HSE06 hybrid DFT run on quartz (SiO2) (P3221, No. 154), Cu–B defect pair (Cu(i)–B(Si)) (remark: the host may rearrange around B_Si–Cu_i(-2); the host may rearrange around Cu_i(-1)) finished: association energy (Fermi energy at the conduction band edge, isolated defects minus complex) = 0.03 eV
r2SCAN+rVV10 with HSE06 band edges run on Ba2P2S6 (P21/c, No. 14) finished: n-type pinning energy below the conduction band minimum = 0.96 eV